First-principles data

* amorphous mixed oxide of indium, gallium and zinc in the atomic proportions 1:2:1, Zn atom (bonded to 5 O; to 4 O without the defect; 3.73 Å from the defect) at interstitial H (charge -1; as H on metal; nearest metals Ga at 1.7 Å, Zn at 1.7 Å, Ga at 2.5 Å, Zn at 2.7 Å and Ga at 3.0 Å): DFT (r2SCAN) (remark: not checked against measurements; a learned potential made the glass; usually not the lowest form at this charge; includes a lasting rearrangement of the glass; without the cell's charged background, about 0.2 eV higher per unit of positive charge; with the core hole its sign may differ) initial-state chemical shift of the Zn 1s binding energy from its mean in the defect-free film 0.12 eV, initial-state Zn 1s core-level binding energy shift relative to the same atom in the defect-free structure 0.20 eV
* amorphous mixed oxide of indium, gallium and zinc in the atomic proportions 2:1:2, Zn atom (bonded to 4 O; 3.90 Å from the defect) at an O vacancy (charge 0; the missing O was bonded to 3 In and 1 Ga; nearest metals Ga at 1.6 Å, In at 1.9 Å, In at 2.4 Å, In at 2.4 Å and Ga at 3.5 Å): DFT (r2SCAN) (remark: not checked against measurements; a learned potential made the glass; with the core hole its sign may differ) initial-state chemical shift of the Zn 1s binding energy from its mean in the defect-free film 0.27 eV, initial-state Zn 1s core-level binding energy shift relative to the same atom in the defect-free structure -0.07 eV
* indium zinc oxide (amorphous, 1 In per 3 Zn), Zn atom (bonded to 4 O; 3.99 Å from the defect) at an O vacancy holding one H (charge +1; as H on metal; the missing O was bonded to 1 In and 3 Zn; nearest metals Zn at 1.7 Å, In at 2.1 Å, Zn at 2.2 Å, Zn at 2.5 Å and Zn at 3.1 Å): DFT (r2SCAN) (remark: not checked against measurements; a learned potential made the glass; without the cell's charged background, about 0.2 eV higher per unit of positive charge; with the core hole its sign may differ) initial-state chemical shift of the Zn 1s binding energy from its mean in the defect-free film 0.53 eV, initial-state Zn 1s core-level binding energy shift relative to the same atom in the defect-free structure 0.40 eV
* amorphous InGaZnO4 of low density (5.24 g/cm³), Zn atom (bonded to 5 O; 2.88 Å from the defect) at interstitial H (charge +1; as a hydroxyl; nearest metals Ga at 2.4 Å, Zn at 2.7 Å, Zn at 2.9 Å, Zn at 2.9 Å and Ga at 3.1 Å): DFT (r2SCAN) (remark: not checked against measurements; a learned potential made the glass; without the cell's charged background, about 0.2 eV higher per unit of positive charge; with the core hole its sign may differ) initial-state chemical shift of the Zn 1s binding energy from its mean in the defect-free film 0.40 eV, initial-state Zn 1s core-level binding energy shift relative to the same atom in the defect-free structure 0.12 eV
* amorphous mixed oxide of indium, gallium and zinc in the atomic proportions 2:1:1, Zn atom (bonded to 3 O; to 4 O without the defect; 1.71 Å from the defect) at an O vacancy (charge 0; the missing O was bonded to 3 In and 1 Zn; nearest metals Zn at 1.7 Å, In at 1.8 Å, In at 2.2 Å, In at 2.6 Å and Zn at 3.5 Å): DFT (r2SCAN) (remark: not checked against measurements; a learned potential made the glass; with the core hole its sign may differ) initial-state chemical shift of the Zn 1s binding energy from its mean in the defect-free film 0.80 eV, initial-state Zn 1s core-level binding energy shift relative to the same atom in the defect-free structure 1.02 eV
* amorphous Ga-Zn oxide (Ga:Zn = 2:1), Zn atom (bonded to 4 O; 3.22 Å from the defect) at interstitial H (charge -1; as H on metal; nearest metals Ga at 1.6 Å, Zn at 1.8 Å, Ga at 2.9 Å, Ga at 3.2 Å and Zn at 3.2 Å): DFT (r2SCAN) (remark: not checked against measurements; a learned potential made the glass; usually not the lowest form at this charge; includes a lasting rearrangement of the glass; without the cell's charged background, about 0.2 eV higher per unit of positive charge; with the core hole its sign may differ) initial-state chemical shift of the Zn 1s binding energy from its mean in the defect-free film -0.33 eV, initial-state Zn 1s core-level binding energy shift relative to the same atom in the defect-free structure 0.07 eV
* amorphous In-Ga-Zn oxide (In:Ga:Zn = 1:3:2), Zn atom (bonded to 4 O; 2.55 Å from the defect) at interstitial H (charge -1; as a hydroxyl; nearest metals Ga at 2.4 Å, Zn at 2.5 Å, In at 3.1 Å, Ga at 3.4 Å and Zn at 3.7 Å): DFT (r2SCAN) (remark: not checked against measurements; a learned potential made the glass; it may ionize in a larger cell; metals trap two of the electrons, and in HSE06 such forms are almost never as stable as charge +1; without the cell's charged background, about 0.2 eV higher per unit of positive charge; with the core hole its sign may differ) initial-state chemical shift of the Zn 1s binding energy from its mean in the defect-free film 0.28 eV, initial-state Zn 1s core-level binding energy shift relative to the same atom in the defect-free structure 0.46 eV
* gallium zinc oxide (amorphous, 1 Ga per 2 Zn), Zn atom (with a share of the trapped electrons; neighbours O at 2.05, 2.14 and 2.14 Å; nearest metal Ga at 2.46 Å; 2.31 Å from the defect) at interstitial H (charge -1; as a hydroxyl; nearest metals Ga at 2.3 Å, Zn at 2.3 Å, Zn at 2.4 Å, Zn at 2.6 Å and Zn at 2.7 Å): DFT (r2SCAN) (remark: not checked against measurements; a learned potential made the glass; metals trap two of the electrons, and in HSE06 such forms are almost never as stable as charge +1; includes a lasting rearrangement of the glass; without the cell's charged background, about 0.2 eV higher per unit of positive charge; with the core hole its sign may differ) initial-state chemical shift of the Zn 1s binding energy from its mean in the defect-free film 0.39 eV, initial-state Zn 1s core-level binding energy shift relative to the same atom in the defect-free structure 0.32 eV
* amorphous mixed oxide of indium, gallium and zinc in the atomic proportions 4:2:3, Zn atom (bonded to 4 O; 2.54 Å from the defect) at interstitial H (charge -1; as a hydroxyl; nearest metals In at 2.3 Å, Zn at 2.5 Å, In at 2.6 Å, Zn at 2.8 Å and In at 2.9 Å): DFT (r2SCAN) (remark: not checked against measurements; a learned potential made the glass; metals trap two of the electrons, and in HSE06 such forms are almost never as stable as charge +1; includes a lasting rearrangement of the glass; without the cell's charged background, about 0.2 eV higher per unit of positive charge; with the core hole its sign may differ) initial-state chemical shift of the Zn 1s binding energy from its mean in the defect-free film -0.30 eV, initial-state Zn 1s core-level binding energy shift relative to the same atom in the defect-free structure -0.05 eV
* indium zinc oxide (amorphous, 2 In per 1 Zn), Zn atom (bonded to 4 O; 3.39 Å from the defect) at an O vacancy holding two H (charge +2; as one H on metal and a hydroxyl; the missing O was bonded to 2 In and 2 Zn; nearest metals In at 2.0 Å, Zn at 2.1 Å, In at 2.7 Å, Zn at 3.3 Å and Zn at 3.4 Å): DFT (r2SCAN) (remark: not checked against measurements; a learned potential made the glass; without the cell's charged background, about 0.2 eV higher per unit of positive charge; with the core hole its sign may differ) initial-state chemical shift of the Zn 1s binding energy from its mean in the defect-free film -0.18 eV, initial-state Zn 1s core-level binding energy shift relative to the same atom in the defect-free structure -0.10 eV
* amorphous In-Ga-Zn oxide (In:Ga:Zn = 2:3:1), Zn atom (bonded to 4 O; 3.60 Å from the defect) at an O vacancy (charge 0; the missing O was bonded to 1 In and 2 Ga; nearest metals Ga at 1.4 Å, Ga at 1.7 Å, In at 2.3 Å, Ga at 3.5 Å and Zn at 3.6 Å): DFT (r2SCAN) (remark: not checked against measurements; a learned potential made the glass; with the core hole its sign may differ) initial-state chemical shift of the Zn 1s binding energy from its mean in the defect-free film 0.56 eV, initial-state Zn 1s core-level binding energy shift relative to the same atom in the defect-free structure 0.07 eV
* amorphous In-Ga-Zn oxide (In:Ga:Zn = 5:1:6), Zn atom (bonded to 4 O; 3.78 Å from the defect) at an O vacancy (charge +2; the missing O was bonded to 1 In and 3 Zn; nearest metals Zn at 1.8 Å, Zn at 2.4 Å, Zn at 2.5 Å, Zn at 2.9 Å and In at 3.2 Å): DFT (r2SCAN) (remark: not checked against measurements; a learned potential made the glass; without the cell's charged background, about 0.2 eV higher per unit of positive charge; with the core hole its sign may differ) initial-state chemical shift of the Zn 1s binding energy from its mean in the defect-free film -0.23 eV, initial-state Zn 1s core-level binding energy shift relative to the same atom in the defect-free structure -0.31 eV
* amorphous In-Ga-Zn oxide (In:Ga:Zn = 1:3:6), Zn atom (bonded to 4 O; 3.43 Å from the defect) at an O vacancy holding two H (charge +2; as one H on metal and a hydroxyl; the missing O was bonded to 1 Ga and 3 Zn; nearest metals Ga at 1.7 Å, Zn at 2.0 Å, Zn at 2.1 Å, Zn at 2.4 Å and Ga at 3.3 Å): DFT (r2SCAN) (remark: not checked against measurements; a learned potential made the glass; includes a lasting rearrangement of the glass; without the cell's charged background, about 0.2 eV higher per unit of positive charge; with the core hole its sign may differ) initial-state chemical shift of the Zn 1s binding energy from its mean in the defect-free film -0.14 eV, initial-state Zn 1s core-level binding energy shift relative to the same atom in the defect-free structure 0.41 eV
* amorphous In-Ga-Zn oxide (In:Ga:Zn = 5:1:3), Zn atom (bonded to 4 O; 3.40 Å from the defect) at an O vacancy (charge +2; the missing O was bonded to 1 Ga and 2 Zn; nearest metals Zn at 2.4 Å, Ga at 2.5 Å, Zn at 2.7 Å, Zn at 3.0 Å and Zn at 3.4 Å): DFT (r2SCAN) (remark: not checked against measurements; a learned potential made the glass; includes a lasting rearrangement of the glass; without the cell's charged background, about 0.2 eV higher per unit of positive charge; with the core hole its sign may differ) initial-state chemical shift of the Zn 1s binding energy from its mean in the defect-free film 0.01 eV, initial-state Zn 1s core-level binding energy shift relative to the same atom in the defect-free structure -0.17 eV
* amorphous In-Ga-Zn oxide (In:Ga:Zn = 2:2:1), Zn atom (bonded to 4 O; 3.74 Å from the defect) at interstitial H (charge -1; as H on metal; nearest metals Zn at 1.6 Å, In at 1.9 Å, In at 3.0 Å, Zn at 3.3 Å and Zn at 3.3 Å): DFT (r2SCAN) (remark: not checked against measurements; a learned potential made the glass; usually not the lowest form at this charge; includes a lasting rearrangement of the glass; without the cell's charged background, about 0.2 eV higher per unit of positive charge; with the core hole its sign may differ) initial-state chemical shift of the Zn 1s binding energy from its mean in the defect-free film 0.18 eV, initial-state Zn 1s core-level binding energy shift relative to the same atom in the defect-free structure 0.14 eV
* amorphous In-Zn oxide (In:Zn = 1:5), Zn atom (bonded to 4 O; to 5 O without the defect; 3.17 Å from the defect) at interstitial H (charge -1; as a hydroxyl; nearest metals Zn at 2.4 Å, Zn at 2.5 Å, Zn at 2.5 Å, Zn at 2.6 Å and Zn at 2.7 Å): DFT (r2SCAN) (remark: not checked against measurements; a learned potential made the glass; metals trap two of the electrons, and in HSE06 such forms are almost never as stable as charge +1; includes a lasting rearrangement of the glass; without the cell's charged background, about 0.2 eV higher per unit of positive charge; with the core hole its sign may differ) initial-state chemical shift of the Zn 1s binding energy from its mean in the defect-free film 0.36 eV, initial-state Zn 1s core-level binding energy shift relative to the same atom in the defect-free structure 0.29 eV